Computed values

| formula | space group | system | method | remark | result |
|---|---|---|---|---|---|
| Na2ScAgF6 | R3, No. 146 | oxygen dopant on a fluorine site (4-fold site), substituted fraction x = 1/24 | r²SCANh | doubtful | calculated widest gap near the Fermi level 2.759 eV |
| LaAl2Ge2 | - | (11-20) film, about 8 Å thick, with Mg for the outermost La | HSE | doubtful: this k-mesh is coarse for a metal | work function 3.91 eV |
| CaAu2In | Fm-3m, No. 225 | neutral gold antisite on the indium site, 32-atom cell, μi = μi(pure element) | GGA-PBEsol | - | defect formation energy 0.38 eV |
| scandium niobate (ScNbO4) | C2/c, No. 15 | (010) face, 15.7 Å thick film | GAM | doubtful: the cells may differ in a second way, such as a distortion that only some of them made, so their differences needn't come from the stated change | ionization energy 6.65 eV |
| monoclinic InVO4 | C2/m | Ge substituting for O (site 4 of 5), 1 in 16 | mBEEF | - | net spin moment of the cell 2 μB |
| Be12Nb | I4/mmm, No. 139 | neutral vacancy on the beryllium sublattice (12-fold site), supercell size: 52 atoms | HSE | - | density of states within about 0.4 eV of the Fermi level 0.161 states/eV per atom |
| Ru2CoCu | P-6m2, No. 187 | (11-20) face, 5.2 Å thick film | GGA-PBEsol | - | work function 4.42 eV |
| Zr3NbPd2 | - | (110) film, about 10 Å thick ({110} on the underlying cubic axes), with Ni for the outermost Pd | HSE | - | calculated band gap 0.00 eV |